First-principles data

[PBEsol on HSE06 geometries] sapphire (Al2O3), defect pair of a C atom occupying an Al lattice site and a Zr atom occupying an Al lattice site (C_Al–Zr_Al), charge +1, spin 1/2, about C3 symmetry, nucleus: Zr with 6 O at 2.00 to 2.10 Å, part of the defect, 3.07 Å from the atom with the most spin (remark: this charge is never the stable one; the isotropic part lacks core polarization): axial hyperfine parameter b of ⁹¹Zr (defined by A∥ = a + 2b) = -0.68 MHz
[DD-PBE0 on HSE06 geometries] monoclinic ZrO2 (space group P21/c), C on O's site next to F on O's site, charge 0, spin 1/2, on the O site with 4 Zr at a mean 2.21 Å and the O site with 3 Zr at a mean 2.09 Å, about C1 symmetry, nucleus: Zr with 5 O at 2.03 to 2.30 Å, 1 C at 2.20 Å and 1 F at 2.35 Å, 2.2 Å from the atom with the most spin (remark: this charge is never the stable one; the isotropic part lacks core polarization): axial hyperfine parameter b of ⁹¹Zr (defined by A∥ = a + 2b) = -6.00 MHz
[DD-PBE0 on HSE06 geometries] zircon (ZrSiO4), defect pair of a La atom occupying a Zr lattice site and a N atom occupying an O lattice site (La_Zr–N_O), charge +1, spin 1/2, about C1 symmetry, nucleus: Zr with 7 O at 2.04 to 2.50 Å and 1 N at 2.26 Å, 2.26 Å from the atom with the most spin (remark: a lower, rearranged state exists; the isotropic part lacks core polarization): axial hyperfine parameter b of ⁹¹Zr (defined by A∥ = a + 2b) = -2.53 MHz
[DD-PBE0 on HSE06 geometries] monoclinic HfO2 (space group P21/c), Ca on Hf's site next to Zr on Hf's site, charge -1, spin 1/2, about C1 symmetry, nucleus: Zr with 7 O at 1.95 to 2.30 Å, part of the defect, 3.83 Å from the atom with the most spin (remark: this charge is never the stable one; the isotropic part lacks core polarization): axial hyperfine parameter b of ⁹¹Zr (defined by A∥ = a + 2b) = -0.09 MHz
[r2SCAN on HSE06 geometries] HfZrO4 (space group Pc), defect pair of a Ga atom occupying a Hf lattice site and H at an interstitial site (Ga_Hf–H_i), polar orthorhombic phase, Hf and Zr in alternate (001) planes, charge -1, spin 1/2, about C1 symmetry, nucleus: Zr with 7 O at 2.03 to 2.28 Å, 3.28 Å from the atom with the most spin (remark: this charge is never the stable one; the isotropic part lacks core polarization; in a test radical the isotropic part was over 25% off the all-electron value): axial hyperfine parameter b of ⁹¹Zr (defined by A∥ = a + 2b) = -0.48 MHz
[HSE06 hybrid DFT] alpha-quartz SiO2 (space group P3221), S on O's site next to Zr on Si's site, charge -1, spin 1/2, about C1 symmetry, nucleus: Zr with 3 O at 1.97 to 2.00 Å and 1 S at 2.47 Å, part of the defect and with the most spin (remark: hardly checked against measurements for such a metal; the orbital term is left out, and may be large; the isotropic part lacks core polarization): axial hyperfine parameter b of ⁹¹Zr (defined by A∥ = a + 2b) = -11.6 MHz
[DD-PBE0 on HSE06 geometries] AlN, defect pair of a Ge atom occupying an Al lattice site and a Zr atom occupying an Al lattice site (Ge_Al–Zr_Al), charge +1, spin 1/2, about Cs symmetry, nucleus: Zr with 5 N at 2.04 to 2.71 Å, part of the defect and with the most spin (remark: hardly checked against measurements for such a metal; this charge is never the stable one; the orbital term is left out, and may be large; the isotropic part lacks core polarization): axial hyperfine parameter b of ⁹¹Zr (defined by A∥ = a + 2b) = 19.9 MHz